1. V₃Zn₆Al₂Ga (space group C2/m, No. 12), at 4 GPa: PBEsol volume 13.2 Å³ per atom
2. BaCd₅ (space group P6/mmm, No. 191): PBEsol (remark: doubtful) density of states within about 0.2 eV of the Fermi level 0.426 states/eV per atom
3. Mg₂Ag₂Ga₂SeS₅ (space group P1, No. 1): r2SCAN+D3(BJ) formation energy -0.97 eV per atom
4. TaIrSi (space group F-43m, No. 216), -0.75% biaxial strain parallel to (001): TPSS computed band gap 0.75 eV
5. KNaNb2O6 (space group R3m): r2SCAN+D3(BJ)-ATM (remark: doubtful) hole mass (harmonic mean over directions) 1.607 m_e
6. zinc silicate-II, at 3 GPa: HSE06+BSE refractive index at 589 nm with excitons 1.837 [measured: Zn2SiO4 (willemite) at ambient pressure: refractive index = 1.691 (natural mineral)]
7. B₇N₂P₄As (space group R3m, No. 160): AM05 computed smallest direct gap 0.581 eV
8. Sn3Ge3C2 (space group R3m): PBEsol formation energy 0.38 eV per atom
9. HfAsP (space group P4/nmm, No. 129): TM density of states within about 0.2 eV of the Fermi level 0.346 states/eV per atom
10. Zr3Co4Ge4 (space group Immm), -1.6% biaxial strain in the (001) plane: PBEsol lowest optical phonon at the zone centre (negative if imaginary) 101.2 cm⁻¹
11. PtPdAgAl (space group P4mm, No. 99): PBEsol resistivity times mean free path, ρλ (mean over directions) 11.30 10⁻¹⁶ Ω m², resistivity times mean free path, ρλ (in the basal plane) 13.21 10⁻¹⁶ Ω m², resistivity times mean free path, ρλ (along c) 8.768 10⁻¹⁶ Ω m², Poisson's ratio (Hill average) 0.338, longitudinal speed of sound in a polycrystal 4.586 km/s, transverse speed of sound in a polycrystal 2.266 km/s
12. Ag₂HgSiS₄ (space group Pmn2₁, No. 31): TASK mean electron effective mass 0.29 electron masses
13. SnTiSi₂O₇ (space group C2, No. 5), in the unit cell of SnZrSi₂O₇: LC-ωPBE computed smallest direct gap 7.958 eV
14. AuLiCuPSe4 (space group I-4): SCAN0 computed band gap 2.31 eV
15. NaGaGeSe₃S (space group P1, No. 1): PBEsol bulk modulus 22 GPa
16. Rb₂MgI₄ (space group I4/mmm, No. 139), in the unit cell of Cs₂MgI₄: r2SCAN computed smallest direct gap 3.403 eV
17. AlB₃N₂As₂ (space group Cmm2, No. 35): PET-MAD-S 1.6 (machine-learned potential) volume 10.5 Å³ per atom
18. Ag₂InSn (space group Amm2, No. 38): PBEsol volume 20.9 Å³ per atom
19. MgCdZnTe₂Se (space group C2, No. 5): PBEsol+D3(BJ) formation energy -0.45 eV per atom
20. In2B3P4As (space group R3m): HSE06 formation energy -0.06 eV per atom
21. La₂Al₂TeSe₃ (space group Pm, No. 6): r2SCAN formation energy -1.48 eV per atom
22. Fr₂MnI₂Cl₄ (space group I4/mmm, No. 139): r2SCAN volume 34.8 Å³ per atom
23. SrHg2Ga2 (space group I4/mmm): PBEsol (remark: without LO-TO splitting) highest zone-center phonon frequency 144 cm⁻¹
24. TaIrAl (space group Imma): PET-OMat-S (machine-learned potential) (remark: without LO-TO splitting) highest zone-center phonon frequency 521 cm⁻¹